DFT results

Y2Fe6Co6P7 (P-6, no. 174) by r2SCAN -> Y 4d projected DOS at the Fermi level (states/eV per Y atom) 0.27, Fe 3d projected DOS at the Fermi level (states/eV per Fe atom) 0.58, Co 3d projected DOS at the Fermi level (states/eV per Co atom) 0.50, P 3p projected DOS at the Fermi level (states/eV per P atom) 0.091